| Compound | Case | Functional | Remark | Result |
|---|---|---|---|---|
| periclase (MgO) | scandium–vacancy defect pair (Sc_Mg–V_Mg), in its lowest form at each charge | HSE | not checked against measurements | relaxation volume (charge state +1, electron reservoir at the VBM) 5.5 Å3; relaxation volume ΔV_rel of the +1 charge state, Fermi energy at the conduction band edge 15.8 Å3 |
| cleavage of CH3* into CH2* and H* on Al/Cu-terminated η2-CuAl(001) (setting with b shortest and a longest) | - | optB88-vdW//rev-vdW-DF2 | the same calculation in rev-vdW-DF2 missed its lab check | intrinsic activation energy of the surface step, from the adsorbed reactant 1.79 eV |